Q: What does transition-state theory on r²SCAN+rVV10 (no better than guessing on published processes) give for the initial uptake of MoCl5 after the inhibitor 3-hexyne (100 Pa; a layer with a one-molecule gap in each cell wherever it stays) on bare Pt(111) versus amorphous SiO2 with 4.1 OH per nm² (precursor at 10 Pa) (remark: this method missed its lab check on sticking probabilities; first steps on ideal surfaces, not a film's selectivity; one patch of a glass that a learned potential made; the slab has a lower form; this approach missed its lab check on selectivity; uptake on Pt(111) is rough; uptake on SiO2 may be too low)?
A: The log10[uptake rate on Pt(111) / uptake rate on SiO2] at 250 °C is 1.0.